PBEsol gives Li2Ga2SeTe3 (C2) a lowest zone-center optical phonon frequency (negative if imaginary) of 47.72 1/cm, an orientationally averaged electronic relative permittivity ε_r,∞ of 7.324 and a n_∞ (orientational average) of 2.706. r²SCAN+D3(BJ) gives cubic Kr (krypton) (Pm-3n) (remark: without LO-TO splitting) a top zone-centre optical mode of 75 1/cm.